Ca2MgTeO6 [P21/c] by r2SCAN → root mean square displacement (RMSD) of Te along the crystallographic a axis at 298 K 0.052 angstrom, rms displacement of Te along the b axis at 298 K 0.052 angstrom, u_rms of Te along c at 298 K 0.052 angstrom, root mean square displacement (RMSD) of O along the crystallographic a axis at 298 K 0.079 angstrom, rms displacement of O along the b axis at 298 K 0.080 angstrom, u_rms of O along c at 298 K 0.080 angstrom
PrLuO3 [Pnma] by r2SCAN → root mean square displacement (RMSD) of O along the crystallographic a axis at 298 K 0.086 angstrom, rms displacement of O along the b axis at 298 K 0.100 angstrom, u_rms of O along c at 298 K 0.088 angstrom
Ca2ScTaO6 [P21/m] by r2SCAN → root mean square displacement (RMSD) of Ta along the crystallographic a axis at 298 K 0.056 angstrom, rms displacement of Ta along the b axis at 298 K 0.059 angstrom, u_rms of Ta along c at 298 K 0.052 angstrom, root mean square displacement (RMSD) of O along the crystallographic a axis at 298 K 0.080 angstrom, rms displacement of O along the b axis at 298 K 0.083 angstrom, u_rms of O along c at 298 K 0.080 angstrom
Ti2AlC [R3m] by r2SCAN → u_rms of Ti along c at 298 K 0.055 angstrom, Ti RMS displacement ⊥ c at 298 K 0.055 angstrom, u_rms of Al along c at 298 K 0.066 angstrom, Al RMS displacement ⊥ c at 298 K 0.097 angstrom, u_rms of C along c at 298 K 0.068 angstrom, C RMS displacement ⊥ c at 298 K 0.059 angstrom
Tl3Ca2USe6 [C2/m] by r2SCAN+rVV10 → root mean square displacement (RMSD) of Tl along the crystallographic a axis at 298 K 0.155 angstrom, rms displacement of Tl along the b axis at 298 K 0.151 angstrom, u_rms of Tl along c at 298 K 0.157 angstrom, root mean square displacement (RMSD) of Ca along the crystallographic a axis at 298 K 0.101 angstrom, rms displacement of Ca along the b axis at 298 K 0.101 angstrom, u_rms of Ca along c at 298 K 0.128 angstrom
sodium dimolybdate [Cmce] by r2SCAN → root mean square displacement (RMSD) of Na along the crystallographic a axis at 298 K 0.120 angstrom, rms displacement of Na along the b axis at 298 K 0.127 angstrom, u_rms of Na along c at 298 K 0.136 angstrom, root mean square displacement (RMSD) of Mo along the crystallographic a axis at 298 K 0.080 angstrom, rms displacement of Mo along the b axis at 298 K 0.090 angstrom, u_rms of Mo along c at 298 K 0.099 angstrom
BiAuO3 [Pnma] by r2SCAN+rVV10 → root mean square displacement (RMSD) of O along the crystallographic a axis at 298 K 0.109 angstrom, rms displacement of O along the b axis at 298 K 0.085 angstrom, u_rms of O along c at 298 K 0.091 angstrom
Chevrel-phase Mo3S4 by r2SCAN → u_rms of Mo along c at 298 K 0.075 angstrom, Mo RMS displacement ⊥ c at 298 K 0.075 angstrom, u_rms of S along c at 298 K 0.084 angstrom, S RMS displacement ⊥ c at 298 K 0.087 angstrom
Sr6MnIn(BO3)6 [P-1] by r2SCAN+U → root mean square displacement (RMSD) of Sr along the crystallographic a axis at 298 K 0.083 angstrom, rms displacement of Sr along the b axis at 298 K 0.083 angstrom, u_rms of Sr along c at 298 K 0.084 angstrom, root mean square displacement (RMSD) of Mn along the crystallographic a axis at 298 K 0.067 angstrom, rms displacement of Mn along the b axis at 298 K 0.066 angstrom, u_rms of Mn along c at 298 K 0.073 angstrom
Ca(N3)2·2H2O [P21/c] by r2SCAN+rVV10 → root mean square displacement (RMSD) of Ca along the crystallographic a axis at 298 K 0.092 angstrom, rms displacement of Ca along the b axis at 298 K 0.100 angstrom, u_rms of Ca along c at 298 K 0.114 angstrom, root mean square displacement (RMSD) of O along the crystallographic a axis at 298 K 0.109 angstrom, rms displacement of O along the b axis at 298 K 0.122 angstrom, u_rms of O along c at 298 K 0.123 angstrom
Mg2InSbO6 [R3] by r2SCAN → u_rms of Mg along c at 298 K 0.075 angstrom, Mg RMS displacement ⊥ c at 298 K 0.069 angstrom, u_rms of In along c at 298 K 0.064 angstrom, In RMS displacement ⊥ c at 298 K 0.060 angstrom, u_rms of Sb along c at 298 K 0.053 angstrom, Sb RMS displacement ⊥ c at 298 K 0.051 angstrom
Ba2Si5N8 [Pmn21] by r2SCAN → root mean square displacement (RMSD) of N along the crystallographic a axis at 298 K 0.068 angstrom, rms displacement of N along the b axis at 298 K 0.065 angstrom, u_rms of N along c at 298 K 0.072 angstrom
cobalt chromate [Cmcm] by r2SCAN+U → root mean square displacement (RMSD) of Co along the crystallographic a axis at 298 K 0.077 angstrom, rms displacement of Co along the b axis at 298 K 0.081 angstrom, u_rms of Co along c at 298 K 0.076 angstrom, root mean square displacement (RMSD) of Cr along the crystallographic a axis at 298 K 0.064 angstrom, rms displacement of Cr along the b axis at 298 K 0.070 angstrom, u_rms of Cr along c at 298 K 0.077 angstrom
sternbergite (AgFe2S3) [Cmce] by r2SCAN → root mean square displacement (RMSD) of Ag along the crystallographic a axis at 298 K 0.154 angstrom, rms displacement of Ag along the b axis at 298 K 0.152 angstrom, u_rms of Ag along c at 298 K 0.183 angstrom, root mean square displacement (RMSD) of Fe along the crystallographic a axis at 298 K 0.107 angstrom, rms displacement of Fe along the b axis at 298 K 0.111 angstrom, u_rms of Fe along c at 298 K 0.126 angstrom
W2Ga5 [P4/mbm] by r2SCAN → u_rms of W along c at 298 K 0.065 angstrom, W RMS displacement ⊥ c at 298 K 0.060 angstrom, u_rms of Ga along c at 298 K 0.081 angstrom, Ga RMS displacement ⊥ c at 298 K 0.090 angstrom
TaO2 [I41/a] by r2SCAN → u_rms of Ta along c at 298 K 0.053 angstrom, Ta RMS displacement ⊥ c at 298 K 0.055 angstrom, u_rms of O along c at 298 K 0.072 angstrom, O RMS displacement ⊥ c at 298 K 0.078 angstrom